[rev-vdW-DF2] Bi on B's site beside a vacancy of N in free-standing monolayer h-BN (remark: depends on the cell's size; not checked against measurements): pair binding energy for neutral pair from neutral constituents (positive = bound) = 3.63 eV
[HSE06] yttrium substituting for tungsten next to one hydrogen adatom in free-standing monolayer 2H-WS2 (remark: the same atoms are lower as another defect; not checked against measurements): pair binding energy for neutral pair from neutral constituents (positive = bound) = 1.69 eV
[r²SCAN+rVV10] adjacent substitutional niobium (on the molybdenum site) and fluorine (on the sulfur site) in free-standing monolayer 2H-MoS2 (remark: not checked against measurements): pair binding energy for neutral pair from neutral constituents (positive = bound) = 1.64 eV